Computed values

Compound, Space group, Case, Method, Remark, Result
Pb4S2SeTe, "Cmmm, No. 65", -2% strain applied along the [010] axis, PBEsol, -, longest distance from Se to its first shell of neighbours 2.990 Å; mean transverse strain 0.142 %
ZrSSe, C2/m, +1.5% uniaxial strain along [010], PBE+D3(BJ), -, longest distance from Se to its first shell of neighbours 2.707 Å; mean transverse strain -0.269 %
Ge3SSeTe, "P3m1, No. 156", "-2.25% (11-20) biaxial strain, out-of-plane dimension fixed", PBE, doubtful, longest distance from Se to its first shell of neighbours 3.046 Å
Sn2Ge2SSe2Te, "Pm, No. 6", P = 1.5 GPa, rev-vdW-DF2, -, longest distance from Se to its first shell of neighbours 2.806 Å; change in volume -4.466 %
GeSSe, "Cc, No. 9", -1% strain applied along the [001] axis, PBE, -, longest distance from Se to its first shell of neighbours 2.397 Å; mean transverse strain 0.303 %
Ge2SSe, Pmn21, +1.6% biaxial strain in the (010) plane, rev-vdW-DF2, -, longest distance from Se to its first shell of neighbours 2.597 Å; strain normal to the (010) plane -0.697 %
Ti2TaMoSe8, "Pmm2, No. 25", (010) in-plane biaxial strain of -1.2%, rev-vdW-DF2, -, longest distance from Se to its first shell of neighbours 2.592 Å; strain normal to the (010) plane 0.701 %
Mo4S5Se3, "Pm, No. 6", (001) in-plane biaxial strain of -0.8%, PBE+D3(BJ), -, longest distance from Se to its first shell of neighbours 2.527 Å; strain normal to the (001) plane 0.308 %
PdSe2O5, "C2/c, No. 15", (010) in-plane biaxial strain of -1%, rev-vdW-DF2, -, longest distance from Se to its first shell of neighbours 1.822 Å; strain normal to the (010) plane 0.635 %
Zn5SSe3Te, "Imm2, No. 44", (001) in-plane biaxial strain of -1.6%, PBE, -, longest distance from Se to its first shell of neighbours 2.478 Å; strain normal to the (001) plane 1.797 %
SbGaSe2Te, "C2/m, No. 12", (100) in-plane biaxial strain of +1%, r²SCAN+D3(BJ), -, longest distance from Se to its first shell of neighbours 2.807 Å; strain normal to the (100) plane -1.096 %
zinc selenite (ZnSeO3), "Pbca, No. 61", +0.75% strain applied along the [100] axis, PBEsol, -, longest distance from Se to its first shell of neighbours 1.757 Å; mean transverse strain -0.175 %
Te2Se7, "P1, No. 1", P = 2 GPa, PBEsol, -, longest distance from Se to its first shell of neighbours 2.663 Å; change in volume -5.728 %
Sb4Se3SI4, "Pm, No. 6", +2% strain applied along the [100] axis, PBE+D3(BJ), -, longest distance from Se to its first shell of neighbours 2.804 Å; mean transverse strain -0.388 %
Cu3TaSe2S2, "Cmm2, No. 35", (001) in-plane biaxial strain of -1%, PBEsol, -, longest distance from Se to its first shell of neighbours 2.454 Å; strain normal to the (001) plane 0.402 %
Se2MoO9, "Cmmm, No. 65", P = 9 GPa, PBEsol, -, longest distance from Se to its first shell of neighbours 1.810 Å; change in volume -5.938 %
In4Te2SeS, "Fmm2, No. 42", (010) in-plane biaxial strain of +1%, PBEsol, -, longest distance from Se to its first shell of neighbours 2.641 Å; strain normal to the (010) plane -0.638 %
Mo4S3Se4Te, "Pm, No. 6", -0.5% strain applied along the [010] axis, PBE+D3(BJ), -, longest distance from Se to its first shell of neighbours 2.537 Å; mean transverse strain 0.093 %
β-digallium triselenide, "Cc, No. 9", (001) in-plane biaxial strain of -1.5%, PBEsol, -, longest distance from Se to its first shell of neighbours 2.469 Å; strain normal to the (001) plane 0.477 %
WMo3Se2Te6, "Pm, No. 6", (001) in-plane biaxial strain of -1%, rev-vdW-DF2, -, longest distance from Se to its first shell of neighbours 2.555 Å; strain normal to the (001) plane 0.532 %
Sb2Se3, Pnma, -4.5% uniaxial strain along [001], PBE+D3(BJ), -, longest distance from Se to its first shell of neighbours 2.783 Å; mean transverse strain 1.618 %
HfSSe, "P2/m, No. 10", (100) in-plane biaxial strain of +3%, PBE+D3(BJ), -, longest distance from Se to its first shell of neighbours 2.684 Å; strain normal to the (100) plane -1.258 %
Ge4S2SeTe, "Pm, No. 6", +1% strain applied along the [100] axis, rev-vdW-DF2, -, longest distance from Se to its first shell of neighbours 2.616 Å; mean transverse strain -0.295 %
MgMnSe2, "Cm, No. 8", (001) in-plane biaxial strain of +0.5%, PBE, -, longest distance from Se to its first shell of neighbours 2.611 Å; strain normal to the (001) plane -0.599 %